First-principles data

Within r²SCAN, ordered GaSb0.5P0.5 (space group I-42d, tetragonal) (remark: without LO-TO splitting) is found to have a top optical phonon of 355 cm-1.